DFT results

At the r2SCAN+SOC level, TlHSeO<sub>4</sub> [P2<sub>1</sub>/m] shows a spin-splitting energy ΔE (VB) of 0.00 meV, a valence-band spin-splitting constant of 0.00 eV Å, a SOC-induced conduction-band spin splitting of 0.00 meV and a conduction-band spin-splitting coefficient α of 0.00 eV Å.

At the r2SCAN+SOC level, ZnTe<sub>2</sub>O<sub>5</sub> [Pbcn] shows a spin-splitting energy ΔE (VB) of 0.00 meV, a valence-band spin-splitting constant of 0.00 eV Å, a SOC-induced conduction-band spin splitting of 0.00 meV and a conduction-band spin-splitting coefficient α of 0.00 eV Å.

According to r2SCAN+SOC, BaPdF<sub>6</sub> [R-3] has a spin-splitting energy ΔE (VB) of 0.00 meV, a valence-band spin-splitting constant of 0.00 eV Å, a SOC-induced conduction-band spin splitting of 0.00 meV and a conduction-band spin-splitting coefficient α of 0.00 eV Å.

At the r2SCAN+SOC level, C<sub>6</sub>H<sub>4</sub>N<sub>2</sub>S<sub>2</sub> [P2<sub>1</sub>/c] shows a spin-splitting energy ΔE (VB) of 0.00 meV, a valence-band spin-splitting constant of 0.00 eV Å, a SOC-induced conduction-band spin splitting of 0.00 meV and a conduction-band spin-splitting coefficient α of 0.00 eV Å.